First-principles data

theta-Al2O3, (110) face, slab thickness = 8.6 Å
functional: HSE06@PBE
conduction band minimum below the vacuum level: 2.87 eV
observed: Al2O3 (amorphous): electron affinity 3 eV